Computed values

formula	space group	system	functional	remark	surface formation energy [J m⁻²]	expt.
RhPtO4	Cmmm, #65	(010)-oriented surface, 6.5 Å slab	MACE-MPA-0 (machine-learned potential)	-	0.68	-
Hg2STe	R3m	(11-20) surface, 8.7 Å film	LDA	-	0.21	-
orthorhombic bismuth trifluoride	-	(001)-oriented surface, 7.6 Å slab	PET-MAD-S 1.6 (machine-learned potential)	-	0.51	-
HfTiO4 (hafnium titanate)	Pc, #7	(010)-oriented surface, 15.8 Å slab	PBEsol	-	0.79	-
β-Ga2O3	C2/m	(100) surface, 11.9 Å film	PBEsol	-	0.59	-
hcp Co	P63/mmc	(0001) surface, 11.9 Å film	MACE-MPA-0 (machine-learned potential)	-	2.27	Co (β (HCP), P63/mmc): mean surface energy 2.1 J/m²
monoclinic yttrium oxide	C2/m, #12	(100)-oriented surface, 4.5 Å slab	PET-OMAD-S (machine-learned potential)	-	1.29	Y2O3 (monoclinic, C2/m): mean surface energy 2.78 J/m² (surface enthalpy)
Ti2VC3	Immm, #71	(001)-oriented surface, 18.0 Å slab	PET-OMat-S (machine-learned potential)	-	3.20	-
rutile VO2	P42/mnm	(100) surface, 6.9 Å film	LDA	doubtful: it includes the strain energy of another functional's geometry	1.14	-
Si2CGe	P3m1, #156	(11-20)-oriented surface, 8.7 Å slab	PBE+D3(BJ)	doubtful: it includes the strain energy of another functional's geometry	0.52	-
V3Ga	Cmmm	(010) surface, 6.2 Å film	PW91	-	1.89	-
rock-salt SrTe	Fm-3m	(110) surface, 4.8 Å film	PW91	doubtful: it includes the strain energy of another functional's geometry	0.47	-
AlSb (aluminum antimonide)	-	(110)-oriented surface, 17.6 Å slab	PET-MAD-S 1.6 (machine-learned potential)	-	0.66	-
MgV2O6 (magnesium metavanadate)	C2/m, #12	(010)-oriented surface, 3.5 Å slab	PET-MAD-S 1.6 (machine-learned potential)	-	0.40	-
RhCoAl2	P4/mmm, #123	(110)-oriented surface, 8.3 Å slab	r²SCAN	doubtful: it includes the strain energy of another functional's geometry	2.18	-
MgAg3	I4/mmm, #139	(100)-oriented surface, 4.1 Å slab	r²SCAN	doubtful: it includes the strain energy of another functional's geometry	1.03	-
FeB-type YNi	Pnma	(010) surface, 8.1 Å film	PBEsol	-	1.45	-
Ta2Nb3N5	C2, #5	(100)-oriented surface, 5.2 Å slab	PBE	-	2.98	-
ZrSiC2	P6_3mc, #186	(11-20)-oriented surface, 4.9 Å slab	PBE	doubtful: it includes the strain energy of another functional's geometry	1.51	-
TiIrSi2	P2_1/m, #11	(010)-oriented surface, 8.0 Å slab	r²SCAN	doubtful: it includes the strain energy of another functional's geometry	1.36	-
MgFeO2	R-3m, #166	(11-20)-oriented surface, 8.9 Å slab	MACE-MPA-0 (machine-learned potential)	-	1.55	-
Cd2SeS	Pmn21	(100) surface, 8.6 Å film	r²SCAN	-	0.39	-
KCdCl3 (potassium cadmium trichloride)	Pnma, #62	(010)-oriented surface, 4.1 Å slab	PET-OMAD-S (machine-learned potential)	-	0.13	-
delafossite LaCuO2	R-3m	(11-20) surface, 5.8 Å film	LDA	-	1.00	-
PbSiC2	R3m, #160	(11-20)-oriented surface, 10.2 Å slab	PBE+D3	doubtful: it includes the strain energy of another functional's geometry	1.27	-
MgHfN2	I-42d, #122	(110)-oriented surface, 6.9 Å slab	PET-OMAD-S (machine-learned potential)	-	1.81	-
Nb3Ga2	P4/mbm, #127	(100)-oriented surface, 3.5 Å slab	PBEsol	doubtful: it includes the strain energy of another functional's geometry	2.58	-
Pd	Fm-3m	(001) surface, 7.8 Å film	r²SCAN	-	1.76	Pd (fcc, Fm-3m): mean surface energy 2.1 J/m²
L10 NiFe	-	(110)-oriented surface, 8.7 Å slab	r²SCAN	doubtful: it includes the strain energy of another functional's geometry	2.53	-
B20 PtAl	P213	(001) surface, 7.4 Å film	r2SCAN+rVV10	doubtful: it includes the strain energy of another functional's geometry	1.79	-
HInO2	Pmn2_1, #31	(100)-oriented surface, 8.3 Å slab	r²SCAN	-	1.44	-
L10 MnGa	-	(110)-oriented surface, 9.6 Å slab	PBE	-	1.41	-